Calculated properties

Task: estimate the r²SCAN result for CdSnSTe [Pmm2, no. 25].
Answer: formation energy per atom -0.42 eV/atom

Q: What does HSE give for Hg4O2TeS [Cm, no. 8]?
A: The formation energy per atom is -0.12 eV/atom.

Task: estimate the DFT-LDA result for RbNa2TaSe4 [I-42m, no. 121] (remark: doubtful: it includes the strain energy of another functional's geometry).
Answer: formation energy per atom -0.97 eV/atom

Task: estimate the HSE result for Mg3Pd3In [R-3m, no. 166] (remark: doubtful: it includes the strain energy of another functional's geometry).
Answer: formation energy per atom -0.75 eV/atom

Q: What does r²SCAN+D3(BJ) give for GaAl3N2P2 [P3m1, no. 156] (remark: doubtful: it includes the strain energy of another functional's geometry)?
A: The formation energy per atom is -0.66 eV/atom.

Task: estimate the PET-OMAD-S (machine-learned potential) result for Li4SrP2 [R-3m, no. 166].
Answer: formation energy per atom -0.85 eV/atom

Q: What does PET-MAD-S 1.6 (machine-learned potential) give for Al5P3Se3 [Pmm2, no. 25]?
A: The formation energy per atom is -0.86 eV/atom.

Q: What does r²SCAN+SOC give for LaScGa4 [P6/mmm, no. 191]?
A: The formation energy per atom is -0.68 eV/atom.

Task: estimate the DFT-LDA result for GaTe [R3m] (remark: doubtful: it includes the strain energy of another functional's geometry).
Answer: formation energy per atom -0.30 eV/atom
As measured, GaTe (C2/m) has a formation enthalpy of -78.8 kJ/mol, or -0.40835 eV/atom (298 K, calorimetry).

Task: estimate the DFT-LDA result for ordered Ta0.5Nb0.5W [F-43m, no. 216].
Answer: formation energy per atom -0.08 eV/atom

Task: estimate the rVV10 result for ZrPt2S3Se3 [P3m1, no. 156].
Answer: formation energy per atom -0.76 eV/atom

Task: estimate the MS2 result for La2CuGe [Fm-3m, no. 225].
Answer: formation energy per atom -0.46 eV/atom